First-principles data

Compound  Space group  Case  Theory  Result
Y<sub>2</sub>HfN<sub>3</sub>  P-3m1  -  SevenNet-l3i5 (machine-learned potential)  average volume per atom 13.5 Å³/atom
HfTa<sub>3</sub>C<sub>3</sub>  R3m  tantalum-site titanium (Ti<sub>Ta</sub>) (site 3 of 3), site fraction 1/12  r2SCAN  substitution energy E<sub>sub</sub> -0.13 eV